Q: What does r2SCAN+rVV10 give for Sb incorporated on the Cd sublattice in CdTe?
A: The Bader charge on Sb for defect charge state q = +2 is 0.63 e and the Bader charge on Sb for defect charge state q = +1 is 0.65 e.